First-principles data

* AuCo4Cu3Ni2Pt6 [No. 1]: HSE06 hybrid DFT (remark: doubtful: it includes the strain energy of another functional's geometry) alloy formation enthalpy from the C2/m parent compounds Co2Pt3NiCu2 and Co2Pt3NiAu2 -0.497 meV per atom
* AuCo2CuNiPt3 [No. 2]: r2SCAN meta-GGA (remark: doubtful: it includes the strain energy of another functional's geometry) alloy formation enthalpy from the C2/m parent compounds Co2Pt3NiCu2 and Co2Pt3NiAu2 0.521 meV per atom